First-principles data

r2SCAN+rVV10 run on I-42d CdSnAs2(110)/P-4m2 AlInAs2(100) [zincblende (110)] finished: work of separation = 1.58 J m-2, minimum atom–atom separation across the interface = 2.43 Å, interface dipole potential step = -0.14 eV
r2SCAN+rVV10 run on P42/mnm MgF2(110)/F-43m BeSe(110) finished: work of separation = 0.89 J m-2, closest atomic contact across the interface = 1.50 Å, interface dipole barrier = -0.41 eV
r2SCAN+rVV10 run on P-3m1 TiSe2(0001)/R3m Sb2TeSe2(0001) (remark: this method failed a lab check: work of separation) finished: work of separation = 0.31 J m-2
r2SCAN+rVV10 run on Fd-3m TiW(110) [bcc (110)]/I4/mmm La2O2Te(103) (remark: this method failed a lab check: work of separation) finished: work of separation = 1.74 J m-2